DFT results

PdRhZn2 (Fm-3m) / DFT-r2SCAN / energy to release solid Zn 1.00 eV per Zn atom / mass of zinc liberated in step 1 relative to initial sample mass 28.8 %